Crystal, Symmetry, Case, Functional, Result, experimental value
KMo3S3, #176, -, r2SCAN meta-GGA, mass density 4.68 g/cm³; energy relative to the most stable decomposition products -85 meV/atom; energy of cohesion 4.75 eV/atom, -
MoCoGa, #216, -, r2SCAN meta-GGA, mass density 8.58 g/cm³; energy relative to the most stable decomposition products 86 meV/atom; energy of cohesion 4.48 eV/atom, -
GaAl3N4, P-43m, -, r2SCAN meta-GGA, mass density 4.03 g/cm³; energy relative to the most stable decomposition products 20 meV/atom; energy of cohesion 5.46 eV/atom, -
Mn3Al2Si4, #63, -, r2SCAN meta-GGA, mass density 4.74 g/cm³; energy relative to the most stable decomposition products 27 meV/atom; energy of cohesion 4.21 eV/atom; N(EF) 0.24 per eV per atom, -
ThNb2WO10, #35, -, r2SCAN+rVV10, mass density 6.47 g/cm³; energy relative to the most stable decomposition products 57 meV/atom; energy of cohesion 7.05 eV/atom, -
GaSiAsSe, #187, -, vdW-DF3-opt2, mass density 4.42 g/cm³; energy relative to the most stable decomposition products 14 meV/atom, -
Hf4GeSe9, #166, -, r2SCAN+rVV10, mass density 6.90 g/cm³; energy relative to the most stable decomposition products 59 meV/atom; energy of cohesion 5.24 eV/atom, -
CsTaTe3, #194, -, r2SCAN+rVV10, mass density 6.50 g/cm³; energy of cohesion 4.07 eV/atom; N(EF) 0.36 per eV per atom, -
Ga, #166, spin-paired calculation, r2SCAN meta-GGA, mass density 5.34 g/cm³; energy of cohesion 2.79 eV/atom; N(EF) 0.202 per eV per atom, "Ga (Cmce): cohesive energy = 272 kJ/mol (enthalpy of atomisation); Ga (orthorhombic, Cmce): density = 5.904 g/cm³ (302.8 K, solid)"
Fe10Co3Si11, #143, -, r2SCAN meta-GGA, mass density 6.59 g/cm³; energy relative to the most stable decomposition products 35 meV/atom; energy of cohesion 4.97 eV/atom; N(EF) 0.19 per eV per atom, -
HoGa2, P6/mmm, -, r2SCAN meta-GGA, mass density 8.28 g/cm³; energy relative to the most stable decomposition products -68 meV/atom; N(EF) 0.35 per eV per atom, -
K3O, #193, -, r2SCAN+rVV10, mass density 1.21 g/cm³; energy relative to the most stable decomposition products 47 meV/atom; energy of cohesion 2.27 eV/atom; N(EF) 0.39 per eV per atom, -
KCo4Te4, Amm2, -, r2SCAN meta-GGA, mass density 5.18 g/cm³; energy of cohesion 3.42 eV/atom, -
BaMgPt2O6, #162, -, r2SCAN meta-GGA, mass density 7.17 g/cm³; energy relative to the most stable decomposition products 16 meV/atom; energy of cohesion 4.87 eV/atom, -
Pt2IrTeSe5, #6, -, r2SCAN meta-GGA, mass density 8.79 g/cm³; energy of cohesion 4.11 eV/atom, -
LiZnTiVN4, #7, -, r2SCAN meta-GGA, mass density 4.59 g/cm³; energy relative to the most stable decomposition products 115 meV/atom; energy of cohesion 4.91 eV/atom, -